DFT results

[LAK on r2SCAN geometries] amorphous In-Ga-Zn-O (In:Ga:Zn = 2:3:1), O atom (bonded to 3 In and 1 Zn; 2.97 Å from the defect) at an O vacancy (charge 0; the missing O was bonded to 1 In and 2 Ga; nearest metals Ga at 1.7 Å, Ga at 1.8 Å, In at 2.6 Å, In at 3.2 Å and Zn at 3.5 Å) (remark: such values missed their lab check; a learned potential made the glass): oxygen-17 quadrupolar coupling C_Q = 2.10 MHz
[HSE06 on r2SCAN geometries] a-In-Ga-O (cation ratio In:Ga = 1:5), O atom (bonded to 3 Ga; 3.64 Å from the defect) at an O vacancy with one H 4.1 Å away (charge +1; as H on metal; the missing O was bonded to 3 Ga; the metals nearest to the vacant site are Ga at 2.2 Å, Ga at 2.6 Å, Ga at 2.9 Å, Ga at 3.1 Å and Ga at 3.1 Å) (remark: such values missed their lab check; a learned potential made the glass): oxygen-17 quadrupolar coupling C_Q = 6.00 MHz
[LAK on r2SCAN geometries] glassy In2O3, O atom (bonded to 4 In at 2.09 to 2.32 Å), defect-free, melt-quenched sample 6 (remark: such values missed their lab check; a learned potential made the glass): oxygen-17 quadrupolar coupling C_Q = 4.76 MHz
[r²SCAN] amorphous In-Ga oxide (In:Ga = 2:1), O atom (bonded to 2 In and 1 Ga; 2.72 Å from the defect) at an O vacancy with one H 2.8 Å away (charge -1; as H on metal; the missing O was bonded to 2 In and 2 Ga; the metals nearest to the vacant site are In at 1.8 Å, Ga at 1.9 Å, In at 2.2 Å, Ga at 2.5 Å and Ga at 3.6 Å) (remark: such values missed their lab check; a learned potential made the glass; metals trap two of the electrons, and in HSE06 such forms are almost never as stable as charge +1; includes a lasting rearrangement of the glass): oxygen-17 quadrupolar coupling C_Q = 3.71 MHz, quadrupole asymmetry parameter η = 0.50
[r²SCAN] amorphous Ga-Zn oxide (Ga:Zn = 1:1), O atom (bonded to 2 Ga and 1 Zn; to 2 Ga and 2 Zn without the defect; 1.90 Å from the defect) at interstitial H (charge +1; as a hydroxyl; nearest metals Zn at 2.5 Å, Ga at 2.5 Å, Zn at 2.5 Å, Zn at 2.6 Å and Ga at 2.8 Å) (remark: such values missed their lab check; a learned potential made the glass; includes a lasting rearrangement of the glass): oxygen-17 quadrupolar coupling C_Q = 5.17 MHz, quadrupole asymmetry parameter η = 0.66
[LAK on r2SCAN geometries] amorphous Ga-Zn oxide (Ga:Zn = 2:1), O atom (bonded to 2 Ga and 1 Zn; 3.67 Å from the defect) at interstitial H (charge -1; as a hydroxyl; nearest metals Ga at 2.4 Å, Ga at 2.5 Å, Ga at 2.6 Å, Ga at 2.8 Å and Zn at 3.0 Å) (remark: such values missed their lab check; a learned potential made the glass; metals trap two of the electrons; includes a lasting rearrangement of the glass): oxygen-17 quadrupolar coupling C_Q = 5.97 MHz
[r2SCAN with semicore states] amorphous Ga-Zn oxide (Ga:Zn = 5:1), O atom (bonded to 3 Ga at 1.84 to 1.97 Å), defect-free, quenched sample 6 (remark: such values missed their lab check; a learned potential made the glass): oxygen-17 quadrupolar coupling C_Q = 6.36 MHz
[LAK on r2SCAN geometries] amorphous In-Ga-Zn-O (In:Ga:Zn = 1:4:1), O atom (bonded to 1 In and 2 Ga at 1.85 to 2.14 Å), defect-free, melt-quenched sample 7 (remark: such values missed their lab check; a learned potential made the glass): oxygen-17 quadrupolar coupling C_Q = 4.93 MHz
[r²SCAN] a-In-Ga-O (cation ratio In:Ga = 1:2), O atom (bonded to 2 In and 2 Ga; to 1 In and 2 Ga without the defect; 2.23 Å from the defect) at an O vacancy (charge +2; the missing O was bonded to 3 Ga; nearest metals Ga at 2.0 Å, Ga at 2.1 Å, Ga at 2.2 Å, In at 3.2 Å and Ga at 3.7 Å) (remark: such values missed their lab check; a learned potential made the glass; includes a lasting rearrangement of the glass): oxygen-17 quadrupolar coupling C_Q = -3.77 MHz, quadrupole asymmetry parameter η = 0.56
[HSE06 on r2SCAN geometries] amorphous InGaZnO4 of low density (4.75 g/cm³), O atom (bonded to 1 In, 1 Ga and 1 Zn; 3.39 Å from the defect) at an O vacancy with one H 4.1 Å away (charge +1; as H on metal; the missing O was bonded to 2 Ga and 1 Zn; the metals nearest to the vacant site are Zn at 2.0 Å, Ga at 2.5 Å, Ga at 3.3 Å, In at 3.6 Å and In at 3.7 Å) (remark: such values missed their lab check; a learned potential made the glass; includes a lasting rearrangement of the glass): oxygen-17 quadrupolar coupling C_Q = 5.96 MHz
[r²SCAN] a-In-Zn-O (cation ratio In:Zn = 1:3), O atom (bonded to 4 Zn; to 3 Zn without the defect; 3.25 Å from the defect) at an O vacancy holding two H (charge +2; as one H on metal and a hydroxyl; the missing O was bonded to 4 Zn; nearest metals Zn at 1.9 Å, Zn at 1.9 Å, Zn at 2.1 Å, Zn at 3.2 Å and Zn at 3.4 Å) (remark: such values missed their lab check; a learned potential made the glass): oxygen-17 quadrupolar coupling C_Q = -2.02 MHz, quadrupole asymmetry parameter η = 0.67
[HSE06 on r2SCAN geometries] a-Ga-Zn-O (cation ratio Ga:Zn = 1:5), O atom (bonded to 1 Ga and 3 Zn; 2.60 Å from the defect) at interstitial H (charge -1; as H on metal; nearest metals Zn at 1.7 Å, Ga at 1.8 Å, Zn at 2.2 Å, Zn at 3.0 Å and Zn at 3.1 Å) (remark: such values missed their lab check; a learned potential made the glass; usually not the lowest form at this charge; the sign means little, as η is near 1): oxygen-17 quadrupolar coupling C_Q = -2.57 MHz
[HSE06 on r2SCAN geometries] a-Ga-Zn-O (cation ratio Ga:Zn = 1:2), O atom (bonded to 3 Ga; 3.14 Å from the defect) at an O vacancy holding one H (charge -1; as H on metal; the missing O was bonded to 2 Ga and 1 Zn; nearest metals Zn at 1.8 Å, Ga at 1.9 Å, Ga at 2.1 Å, Zn at 2.7 Å and Ga at 3.4 Å) (remark: such values missed their lab check; a learned potential made the glass; metals trap two of the electrons, and in HSE06 such forms are almost never as stable as charge +1): oxygen-17 quadrupolar coupling C_Q = 5.54 MHz
[r²SCAN] a-In-Zn-O (cation ratio In:Zn = 1:5), O atom (bonded to 4 Zn; 3.08 Å from the defect) at an O vacancy (charge 0; the missing O was bonded to 1 In and 3 Zn; nearest metals Zn at 1.7 Å, In at 1.8 Å, Zn at 2.1 Å, Zn at 2.2 Å and Zn at 3.2 Å) (remark: such values missed their lab check; a learned potential made the glass; includes a lasting rearrangement of the glass): oxygen-17 quadrupolar coupling C_Q = -2.32 MHz, quadrupole asymmetry parameter η = 0.53
[LAK on r2SCAN geometries] amorphous In-Zn oxide (In:Zn = 2:1), O atom (bonded to 3 In; 2.41 Å from the defect) at interstitial H (charge +1; as a hydroxyl; nearest metals In at 2.6 Å, In at 2.6 Å, In at 2.9 Å, In at 3.4 Å and In at 3.5 Å) (remark: such values missed their lab check; a learned potential made the glass; the sign means little, as η is near 1): oxygen-17 quadrupolar coupling C_Q = 4.12 MHz
[r2SCAN with semicore states] a-In-Zn-O (cation ratio In:Zn = 1:2), O atom (bonded to 3 In at 2.08 to 2.16 Å), defect-free, melt-quenched sample 5 (remark: such values missed their lab check; a learned potential made the glass): oxygen-17 quadrupolar coupling C_Q = 4.94 MHz
[LAK on r2SCAN geometries] amorphous In-Ga-Zn oxide (In:Ga:Zn = 1:3:6), O atom (bonded to 2 Ga and 1 Zn; 2.80 Å from the defect) at an O vacancy holding one H (charge -1; as H on metal; the missing O was bonded to 1 Ga and 3 Zn; nearest metals Zn at 1.7 Å, Ga at 1.8 Å, Zn at 2.1 Å, Zn at 2.1 Å and Ga at 3.4 Å) (remark: such values missed their lab check; a learned potential made the glass; it may ionize in a larger cell; metals trap two of the electrons, and in HSE06 such forms are almost never as stable as charge +1): oxygen-17 quadrupolar coupling C_Q = 4.85 MHz